Task: estimate the PBEsol result for monoclinic KSmPdO3 (#12).
Answer: largest atomic spin magnetic moment 5.035 Bohr magnetons

Task: estimate the HISS result for a free-standing 2D crystal of monoclinic Bi5SbS2Te7 (#8) (1 ML).
Answer: ionisation energy 6.00 eV

Q: What does HSE06 give for a neutral H interstitial in trigonal MgZn2SeTe2 (#156) (relative to the pure elements, supercell of 24 atoms) (remark: doubtful: it includes the strain energy of another functional's geometry)?
A: The E_form is 2.06 eV.

Q: What does GAM give for Cd substituting for Ta in TaCr2 (Fd-3m) (1 in 8)?
A: The N(E) within ~0.4 eV of EF is 0.879 states/eV per atom.

Task: estimate the HSEsol result for tetragonal BaMg2AuAg (#107).
Answer: calculated band gap 0.00 eV

Q: What does r2SCAN give for a neutral Ba vacancy in baryte (BaSO4) (calculated in a cell of 48 atoms)?
A: The average outward breathing displacement of the defect's nearest neighbours is 0.097 Å and the maximum change in position of a host atom is 0.218 Å.

Task: estimate the OFR2 result for a substitutional Sc atom in hcp Fe (sublattice concentration 1/36).
Answer: N(E) within ~0.4 eV of EF 1.100 states/eV per atom, spin polarisation of the electronic states near the Fermi level -65.69 %, cell spin magnetic moment 91.67 Bohr magnetons and largest atomic spin magnetic moment 2.713 Bohr magnetons

Task: estimate the HISS result for a Sn atom occupying a Ga lattice site (5-fold site) in tetragonal La2ZnGa3Al4 (#115) (sublattice concentration 1/12).
Answer: N(E) within ~0.4 eV of EF 0.326 states/eV per atom

Task: estimate the mTASK result for an Ag atom occupying a Cu lattice site in monoclinic Cu2Ga2STe3 (#5) (sublattice concentration 1/8).
Answer: calculated largest spacing between adjacent energy levels near the Fermi level 1.155 eV and calculated E_gap (HOMO-LUMO) 1.155 eV

Q: What does PBEsol give for a (101) thin film of BaMgAu (≈12-Å-thick layer with the outermost Au substituted by Ge, indices in the ordered crystal's lattice basis)?
A: The N(E) within ~0.2 eV of EF is 0.693 states/eV per atom.

Task: estimate the PBEsol result for the (101) surface of Mg2TaPt3 (P4/mmm) (11.1 Å film).
Answer: N(E) within ~0.2 eV of EF 0.455 states/eV per atom

Task: estimate the r2SCAN result for a neutral Nb-on-In antisite in HfNbIn (I4mm) (27-atom cell).
Answer: average outward breathing displacement of the defect's nearest neighbours -0.036 Å and maximum change in position of a host atom 0.161 Å

Q: What does GW (G₀W₀@PBEsol) give for trigonal Tl2ZrF6(10-10) (#164) (10.5 Å thick film) (remark: doubtful)?
A: The calculated minimum direct energy gap is 8.428 eV.

Q: What does r2SCAN give for a neutral Au vacancy (next to 3 Ba and 6 Mg) in orthorhombic Ba3Mg4Au4 (#71) (calculated in a cell of 33 atoms)?
A: The N(E) within ~0.4 eV of EF is 0.559 states/eV per atom.

Q: What does HSE06 give for monoclinic YPt2In (#11) (remark: doubtful)?
A: The N(E) within ~0.2 eV of EF is 0.432 states/eV per atom.

Q: What does sX-LDA give for orthorhombic Sr3AsBi(100) (#59) (9.6 Å thick film)?
A: The ionisation energy is 4.17 eV.

Q: What does HSE06 give for a (111) thin film of Pt (ca. 9 Å thick, outermost platinum exchanged for nickel) (remark: doubtful: the cells may be in different spin or electronic states, so their differences needn't come from the stated change)?
A: The N(E) within ~0.2 eV of EF is 0.474 states/eV per atom, the spin polarisation of the electronic states near the Fermi level is -41.55 % and the largest atomic spin magnetic moment is 1.205 Bohr magnetons.

Task: estimate the PBEsol result for orthorhombic Fe5Co6Si(001) (#71) (5.9 Å thick film).
Answer: N(E) within ~0.2 eV of EF 0.835 states/eV per atom, spin polarisation of the electronic states near the Fermi level -37.69 % and largest atomic spin magnetic moment 2.913 Bohr magnetons

Task: estimate the MACE-MPA-0 (machine-learned potential) result for monoclinic Mg2Cd2TeSe3 (#5).
Answer: bulk modulus 40 GPa

Task: estimate the HSE06 result for a neutral Cu vacancy in a sheet of CuGeO3 (relative to the pure elements, supercell of 30 atoms) (remark: not the ground state; doubtful: it includes the strain energy of another functional's geometry).
Answer: E_form 4.68 eV

Q: What does HISS give for a neutral O vacancy in tetragonal CsRb2IrO4 (#119) (calculated in a cell of 32 atoms) (remark: doubtful)?
A: The calculated largest spacing between adjacent energy levels near the Fermi level is 0.716 eV and the cell spin magnetic moment is 8 Bohr magnetons.

Task: estimate the LDA result for a neutral Na vacancy (site 3 of 4) in Na4CoO4 (P-1) (36-atom cell) (remark: not the ground state).
Answer: cell spin magnetic moment 19 Bohr magnetons and largest atomic spin magnetic moment 2.953 Bohr magnetons

Q: What does HSE06 give for an Au atom occupying a Pd lattice site in monoclinic SrPdF5 (#15) (25% Au substitution)?
A: The calculated E_gap (HOMO-LUMO) is 1.071 eV.

Q: What does HSE06 give for trigonal TaWN2 (#156)?
A: The calculated band gap is 0.00 eV.

Task: estimate the BEEF-vdW result for a Bi atom occupying a Sb lattice site in tetragonal Cu3SbSe4 (#121) (sublattice concentration 1/4).
Answer: substitution energy 0.01 eV

Q: What does PBEsol give for rhombohedral CsPtF6 (#166)?
A: The elastic stiffness coefficient c33 is 27.13 GPa, the elastic stiffness coefficient c44 is 2.25 GPa, the Poisson's ratio νH in the Hill approximation is 0.339, the aggregate compressional wave velocity VP is 2.004 km s⁻¹, the speed of sound (shear waves, polycrystal) is 0.990 km s⁻¹ and the θD from the mean sound velocity is 125.2 K.

Task: estimate the PBEsol result for rhombohedral Sc4Ru2ZnGa(11-20) (#166) (4.6 Å thick film).
Answer: N(E) within ~0.2 eV of EF 1.082 states/eV per atom

Q: What does HISS give for tetragonal ScRuIn(110) (#107) (9.5 Å thick film) (remark: doubtful)?
A: The WF is 4.19 eV.

Q: What does HSE06 give for the (101) surface of Ti3Mo2Zn (P4/mmm) (9.0 Å film)?
A: The calculated band gap is 0.00 eV.

Q: What does PET-OMAD-S (machine-learned potential) give for the (101) surface of Ti5AlSb2 (I4/mcm) (4.6 Å film)?
A: The surface energy γ is 1.53 J/m2.

Task: estimate the optB88-vdW result for a (11-20) film of Zr4GeC2As (about 8 Å thick, with Hf for the outermost Zr).
Answer: N(E) within ~0.2 eV of EF 0.415 states/eV per atom

Task: estimate the optB86b-vdW result for a Zn atom occupying a Fe lattice site in hexagonal HfFe6Ge4Si2 (#191) (sublattice concentration 1/18) (remark: doubtful: it includes the strain energy of another functional's geometry).
Answer: substitution energy 1.02 eV